First-principles data

compound & symmetry & system & functional & remark & specific surface energy [J m-2] \\
\hline
tetragonal ordered Nb$_2$W$_{2.5}$Mo$_{0.5}$ & P4/mmm, No. 123 & (110) face, film 9.0 angstroms in thickness & optPBE-vdW & doubtful: it includes the strain energy of another functional's geometry & 2.86 \\
Cs4BeP2 & R-3m & (11-20) surface, 14.9 Å film & GGA-PBEsol & - & 0.26 \\
Ti3Ru3Ni2Al2 & Amm2 & (010) surface, 6.2 Å film & GGA-PBEsol & - & 2.41 \\
tetragonal Rh$_3$NbTi$_2$ & P4/mmm, No. 123 & (110) face, film 6.2 angstroms in thickness & HSE & doubtful: it includes the strain energy of another functional's geometry & 2.13 \\
hexagonal GaPt$_2$Mg & P6$_3$/mmc, No. 194 & (10$\bar{1}$0) face, film 11.0 angstroms in thickness & HISS & doubtful: it includes the strain energy of another functional's geometry & 1.67 \\
monoclinic Nb$_2$Ta$_9$ & C2/m, No. 12 & (110) face, film 8.9 angstroms in thickness & PET-OMAD-S (machine-learned potential) & - & 2.69 \\
Ir2NiGe4 & C2/m & (110) surface, 10.1 Å film & HSE & doubtful: it includes the strain energy of another functional's geometry & 1.51 \\
TeO2 & Fdd2 & (010) surface, 13.2 Å film & HSE & - & 0.43 \\